Computed values

With r²SCAN, we obtain for the Mo3 Rb1 Se3(0001) surface (P63/m, No. 176) (thickness t = 11.2 Å) a mean nearest-neighbour (NN) spacing of 2.714 angstrom, a film thickness (nucleus to nucleus) of 9.088 angstrom and a separation of the closest pair of atoms of 2.461 angstrom.